Computed values

Cd3Hg3S2Te4 (space group P3m1) / Stillinger-Weber (force field) / frequency of the lowest Γ-point optical mode (negative values denote imaginary frequencies) 23.00 cm⁻¹
SrPb2As2 (space group P-3m1), on the lattice of SrCa2As2 / r2SCAN meta-GGA / average nearest-neighbour interatomic distance 3.029 Å / mean Pb-site bond distance (CN = 4) 3.052 Å
Y3GaO6 (space group Cmc21), +1% biaxial strain in the (001) plane / r2SCAN meta-GGA (remark: doubtful) / harmonic average of the effective mass of holes over crystal directions 1.800 m_0
CrB-type NbB, under uniaxial strain of +2% in the [100] direction, other dimensions fixed / PET-OMAD-S (machine-learned potential) / E_strain 5.582 meV/atom / σ_uniaxial (tensile > 0) 7.992 GPa